First-principles data

r2SCAN+rVV10 gives ordered Hf0.4Zr0.6N [No. 166] a density of states within about 0.4 eV of the Fermi level of 0.306 states/eV per atom. DFT (PBE) predicts that Sb substituting for Sn in CdSnTe3 [R3m] (14.3% Sb) has a density of states within about 0.4 eV of the Fermi level of 0.593 states/eV per atom. vdW-DF-cx gives cubic platinum dibismuthide a density of states within about 0.4 eV of the Fermi level of 0.374 states/eV per atom. r2SCAN meta-GGA gives La replacing Ac (LaAc) in Ac2ZnPb [No. 225] (1-in-16 replacement) a density of states within about 0.4 eV of the Fermi level of 0.841 states/eV per atom. DFT (PBEsol) predicts that a neutral vacant Ba site (VBa) in Ba2TiTaO6 [No. 123] (30-atom supercell) has a density of states within about 0.4 eV of the Fermi level of 0.130 states/eV per atom. r2SCAN meta-GGA predicts that As substituting for P in LaFe4P12 [Im-3] (1 in 24) (remark: doubtful) has a density of states within about 0.4 eV of the Fermi level of 0.300 states/eV per atom. r2SCAN+rVV10 gives Sn replacing Ti (SnTi) in HfTiCO [No. 160] (1-in-7 replacement) a density of states within about 0.4 eV of the Fermi level of 0.312 states/eV per atom. DFT (PBE) predicts that SnSi2Ge3 [P3m1] has a density of states within about 0.4 eV of the Fermi level of 0.067 states/eV per atom. r2SCAN meta-GGA predicts that Ti replacing W (TiW) (next to 2 Ge and 8 Si) in W2MoGe2Si4 [No. 42] (1-in-6 replacement) has a density of states within about 0.4 eV of the Fermi level of 0.223 states/eV per atom. r2SCAN+rVV10 gives Mn replacing vanadium (Mn(V)) in TiVGe4 [No. 22] (1-in-6 replacement) (remark: doubtful) a density of states within about 0.4 eV of the Fermi level of 0.400 states/eV per atom, a spin polarisation near the Fermi level of 4.38 %, a net spin moment of the cell of 3.833 μB and a largest spin moment on one atom of 3.364 μB. DFT (PBEsol) predicts that Cd replacing Al (CdAl) in RuCoAl2 [No. 225] (1-in-16 replacement) (remark: doubtful) has a density of states within about 0.4 eV of the Fermi level of 0.574 states/eV per atom. DFT (PBE) gives the neutral Hf self-interstitial (Hf(i)) in ordered HfS0.5SeTe0.5 [No. 156] ((0001) biaxial strain ε = +1.2% (indexed on the ordered crystal's axes), 24 atoms per cell) a density of states within about 0.4 eV of the Fermi level of 0.310 states/eV per atom. r2SCAN+rVV10 gives Sn6Ge3Si5 [No. 8] a density of states within about 0.4 eV of the Fermi level of 0.074 states/eV per atom. DFT (PBEsol) predicts that TiTaNbC3 [No. 164] has a density of states within about 0.4 eV of the Fermi level of 0.315 states/eV per atom. r2SCAN meta-GGA predicts that Ga replacing Si (GaSi) (next to 2 Nb, 5 Si and 3 W) in NbWSi4 [No. 12] (12.5% Ga doping) has a density of states within about 0.4 eV of the Fermi level of 0.284 states/eV per atom. DFT (PBEsol) predicts that Hg replacing In (HgIn) (site 1 of 6) in In6PAs3Sb2 [No. 156] (16.7% Hg doping) has a density of states within about 0.4 eV of the Fermi level of 0.507 states/eV per atom. DFT-LDA predicts that Si6C4SnGe [P1] has a density of states within about 0.4 eV of the Fermi level of 0.187 states/eV per atom. r2SCAN meta-GGA gives C40 HfSn2 a density of states within about 0.4 eV of the Fermi level of 0.382 states/eV per atom. vdW-DF-cx predicts that NbWSe4 [P-6m2] has a density of states within about 0.4 eV of the Fermi level of 0.412 states/eV per atom. DFT-LDA predicts that the neutral Si self-interstitial (Si(i)) in fluorite-type cobalt disilicide (24-atom supercell) has a density of states within about 0.4 eV of the Fermi level of 0.208 states/eV per atom. DFT (PBE) gives the neutral Mn self-interstitial (Mn(i)) in Na2Mn2CS [No. 99] (24-atom supercell) (remark: doubtful) a density of states within about 0.4 eV of the Fermi level of 0.516 states/eV per atom, a spin polarisation near the Fermi level of -21.00 %, a net spin moment of the cell of 7.911 μB and a largest spin moment on one atom of 2.443 μB. DFT (PBEsol) gives a neutral vacant Ta site (VTa) (next to 6 Si, 2 Ta and 4 W) in Ta2WTiSi4 [No. 25] (32-atom supercell) a density of states within about 0.4 eV of the Fermi level of 0.541 states/eV per atom. DFT (PBE) gives HfTaNb4N6 [No. 6] a density of states within about 0.4 eV of the Fermi level of 0.283 states/eV per atom. LAK predicts that Cl replacing N (ClN) in δ′-niobium nitride [No. 194] (1-in-18 replacement) has a density of states within about 0.4 eV of the Fermi level of 0.162 states/eV per atom. DFT (PBE) predicts that vanadium replacing Nb in Ta2NbC3 [No. 164] (1-in-4 replacement) has a density of states within about 0.4 eV of the Fermi level of 0.354 states/eV per atom. r2SCAN+D3(BJ)-ATM predicts that a neutral vacant W site (VW) (next to 1 Mo, 1 Ta and 6 W) in TaW5Mo2 [No. 6] (32-atom supercell) has a density of states within about 0.4 eV of the Fermi level of 0.492 states/eV per atom. r2SCAN meta-GGA gives SnCdSeTe [No. 160] a density of states within about 0.4 eV of the Fermi level of 0.142 states/eV per atom. r2SCAN meta-GGA predicts that Cl substituting for S in Ni3Tl2S2 [R-3m] (25% Cl) (remark: doubtful: the average over energy may be far from the value at the Fermi level itself, and can even change the other way) has a density of states within about 0.4 eV of the Fermi level of 0.546 states/eV per atom. PW91 predicts that Sn replacing P (SnP) in SrCuP [No. 194] (1-in-8 replacement) has a density of states within about 0.4 eV of the Fermi level of 0.177 states/eV per atom. r2SCAN meta-GGA gives Zn replacing In (ZnIn) (site 3 of 4) in ordered In0.8Ga0.2Sb [No. 8] (1-in-12 replacement) (remark: doubtful) a density of states within about 0.4 eV of the Fermi level of 0.134 states/eV per atom. DFT (PBEsol) gives Hf2Ti2NbN5 [No. 160] a density of states within about 0.4 eV of the Fermi level of 0.365 states/eV per atom. rev-vdW-DF2 gives Br substituting for Te in TiPtSe2Te2 [P-3m1] (25% Br) a density of states within about 0.4 eV of the Fermi level of 0.689 states/eV per atom, a net spin moment of the cell of 0.001 μB and a largest spin moment on one atom of 0.000 μB.